Computed values

With DFT (PBEsol), we obtain for LiPb (Fdd2, No. 43) (remark: doubtful) an energy per atom referenced to the P-6m2 atomic arrangement of -0.465 meV per atom.

With SevenNet-0 (machine-learned potential), we obtain for Ni4AlAs3 (P-3m1, No. 164) (P-3m1 ordered phase, 12% dissimilar pairs) an energy per atom referenced to the P-6m2 atomic arrangement of 11.33 meV per atom.

With LAK, we obtain for ScTaInC (P3m1, No. 156) (P3m1 ordered phase, 17% dissimilar pairs) (remark: doubtful: it includes the strain energy of another functional's geometry) an energy per atom referenced to the P-6m2 atomic arrangement of 41.72 meV per atom.

Calculations on HfZr3N4 (P-3m1) (P-3m1 order with 12% unlike pairs) with PW91 (remark: doubtful: it includes the strain energy of another functional's geometry) yield an energy per atom referenced to the P-6m2 atomic arrangement of 0.678 meV per atom.

With AM05+SOC, we obtain for VMo2N3 (P6_3/mmc, No. 194) (remark: doubtful: it includes the strain energy of another functional's geometry) an energy per atom referenced to the P-6m2 atomic arrangement of -13.45 meV per atom.

Calculations on NiCu (Pmmn, No. 59) with MACE-MPA-0 (machine-learned potential) yield an energy per atom referenced to the P-6m2 atomic arrangement of -0.776 meV per atom.

With PET-OMat-S+D3(BJ) (machine-learned potential), we obtain for WSSe (P3m1) an energy per atom referenced to the P-6m2 atomic arrangement of -3.449 meV per atom.

With PBE+D3(BJ), we obtain for ordered GaSe0.5S0.5 (P3m1, No. 156) an energy per atom referenced to the P-6m2 atomic arrangement of 0.003 meV per atom.